Computed values

According to TASK, nitrogen on the oxygen site near the interface of a-SiO2 on a-InGaZnO4 (0.8 Å from interface 1 in a-InGaZnO4, coordinated by 1 Ga, 1 In and 1 Si) (remark: one site in one model; a metastable level in HSE06; the same calculation in HSE06 missed its lab check) has a transition level above valence band of amorphous InGaZnO4 (0/-1) of 1.35 eV.